rVV10 gives C₅H₅NO (P4₁2₁2) (at 4 gigapascals) a hole effective mass (harmonic mean over directions) of 2.547 m₀.

r²SCAN gives HgPb4Se5 (R-3m) a hole effective mass (harmonic mean over directions) of 0.345 m₀.

SCAN gives ordered Hg₀.₅Zn₀.₅O (R-3m) ((10-10) biaxial strain, ε = -1.6%) (remark: doubtful: a label or description may not fit the structure that was computed) a hole effective mass (harmonic mean over directions) of 1.156 m₀.

r2SCAN+D3(BJ) gives GeHg₃O₄ (P1) ((100) biaxial strain, ε = +0.75%) (remark: doubtful) a hole effective mass (harmonic mean over directions) of 1.147 m₀.

r2SCAN+D3(BJ) gives C8H7BrO2 (P-1) (+2% biaxial strain in the (001) plane) (remark: doubtful) a hole effective mass (harmonic mean over directions) of 3.901 m₀.

GGA-PBEsol predicts that YScAl2N4 (I-4m2) has a hole effective mass (harmonic mean over directions) of 0.435 m₀.

LAK predicts that Cd₄GeO₈Si (P2/m) (remark: doubtful) has a hole effective mass (harmonic mean over directions) of 2.857 m₀.

r2SCAN+D4 gives Zn3P2O8 (P-1) (-0.75% uniaxial strain along [010]) a hole effective mass (harmonic mean over directions) of 1.688 m₀, an energy relative to the unstrained structure of 0.147 meV atom⁻¹ and a uniaxial stress (tension positive) of -0.589 GPa.